Computed values

Formula	Symmetry	Case	Theory	Remark	Result
Y3Lu3Ta2O14	C2	+2.4% [010]/[001] shear strain	r²SCAN	-	computed smallest direct gap 4.104 eV
Co2AlPb2	P-3m1	-	r²SCAN	-	density of electronic states g(E) within roughly 0.2 eV on either side of the Fermi level 0.886 states/eV per atom; VRH shear modulus G 13.30 GPa; Hill-averaged Young's modulus 36.66 GPa; stiffness matrix element C11 140.3 GPa; stiffness matrix element C12 55.55 GPa; stiffness matrix element C13 25.20 GPa
Co2Pt2Ni3	Cmmm	-	MACE-MPA-0 (machine-learned potential)	-	VRH shear modulus G 71.37 GPa; Hill-averaged Young's modulus 192.9 GPa; Poisson's ratio (Voigt–Reuss–Hill average) 0.351; speed of sound (longitudinal, polycrystalline) 4.907 km/s; transverse elastic wave velocity in the polycrystal 2.350 km/s; elastic-constant Debye temperature T_D 338.5 K
FeBi3O7	C2221	-	GGA-PBEsol	not the ground state	volume per atom 13.5 Å3/atom